compound; case; theory; remark; shortest Co–Co bond length [Å]; Co-Co bond length (max) [Å]; interatomic distance of the Co-C bond (substrate to adsorbate) [Å]
bare Co(0001) surface; "surface Co atom (bonded to 9 Co, and to C of the adsorbate; 0.1 Å above the adsorbate-free surface's top heavy atom; one of 3 alike) beside reacted ZnMe2 (split into CH3Zn (on Co) and CH3 (on Co)), coverage 1.19 per nm²"; r2SCAN+rVV10; other products may be lower; 2.43; 2.49; 2.15